| compound | system | theory | remark | ΔG_rxn at 25 °C [kJ/mol] | change in electronic energy on reaction [kJ/mol] |
|---|---|---|---|---|---|
| the aqueous reaction H2O + Si(OH)3(CH2CH2SiH3) → SiH3(CH2CH3) + Si(OH)4 | undissociated molecules at 1 mol/L in pure water, no explicit solvent | ωB97M-V/SMD//B3LYP-D4 | checked against only a few measurements | -108.4 | -95.1 |